Computed values

We ran one-shot HSE06 on r2SCAN+rVV10 orbitals and geometries on an isolated slab with 6 metal-atom layers built from bulk ferroelectric Pca21 Hf₀.₅Zr₀.₅O₂ in the (010) orientation (polar axis: c, ordering: alternate Hf/Zr planes, surface substitution: O → 2 F, count on each face: 2 per 27 Å² cell) (remark: not checked against measurements; the bare film is only metastable; it may have no barrier to the lower form; only metastable) and found that its total-energy change per oxygen atom of the bare film replaced by 2 F, with uptake of HF and release of H₂O (exothermic if negative) is -2.401 eV and its ΔIP vs. bare film (bulk VBM reference, mean of both surfaces) is 0.04 eV.